{"compound": "AgZnGaS3", "space_group": "C222", "method": "r2SCAN", "net spin moment [μB per atom]": 0.0}
{"compound": "Bi₃InO₆", "space_group": "Cmc2₁", "method": "r2SCANh, of the electrons alone, at long wavelengths", "birefringence": 0.017, "refractive index": 2.317}
{"compound": "C₂HfTa", "space_group": "R3̄m", "method": "r2SCAN", "cell volume per atom [A^3/atom]": 12}
{"compound": "Pd₃Zn₄", "space_group": "Immm", "method": "r2SCAN", "net spin moment [μB per atom]": 0.0}
{"compound": "Mn₆Si₆Zr", "space_group": "P6/mmm", "system": "gap: HSE06", "method": "r2SCAN, with independent particles", "thickness for OD 3 at 193 nm [nm]": 39, "Re(ñ) of the film at 193 nm": 2.15, "film extinction coefficient at 193 nm": 2.64}
{"compound": "NbPV₂", "space_group": "Cmcm", "method": "r2SCAN", "cell volume per atom [A^3/atom]": 14}
{"compound": "Ba₂Cu₄O₈Y", "space_group": "Cmmm", "method": "r2SCAN", "net spin moment [μB per atom]": 0.0}
{"compound": "CaMn2As2", "space_group": "P-3m1", "method": "Boltzmann equation in r2SCAN", "Wigner coherence term as a fraction of the total lattice thermal conductivity at 300 K (r2SCAN, Boltzmann transport) [%]": 1.15, "mean relative phonon linewidth at 300 K (BTE, r2SCAN) [%]": 0.84}